Computed values

Calculations on HfCl4 adsorbed on a full inhibitor layer of benzenethiol (bound by PhSH + OH* → C6H5S* + H2O; 4.2 per nm²), less one molecule per cell, on amorphous HfO2 surface with an OH density of 6.7 nm⁻² (lateral cell area: 1.19 nm²) with r²SCAN+rVV10 (remark: one patch of a glass that a learned potential made) yield a nearest-neighbor distance from the molecule's Cl to surface Hf of 2.83 Å, a shortest distance from the molecule's Hf to an inhibitor's S of 2.78 Å, a nearest-neighbor distance from the molecule's Hf to surface O of 2.17 Å, a height of the precursor's Hf relative to the undisturbed layer's topmost non-H atom of -3.5 Å and a total Bader charge of the adsorbed molecule of -0.16 e.